First-principles data

| compound | space group | case | functional | result |
|---|---|---|---|---|
| Pb<sub>2</sub>TiLiO<sub>6</sub> | R3 | -3% axial strain in the [1-100] direction | SevenNet-0 (machine-learned potential) | strain-induced change in total energy 4.578 meV/atom; stress along the uniaxial loading direction (positive for tension) -3.752 GPa |
| Bi<sub>5</sub>PbHg<sub>2</sub> | Cm | - | DFT-PBEsol | average volume per atom 29.2 Å^3/atom |